[PBE] NbTiSiGe (Pmmm): near-Fermi-level density of states (DOS, window half-width ≈ 0.2 eV) = 0.606 states/eV per atom, average electron speed at the Fermi level = 4.621 10⁵ m/s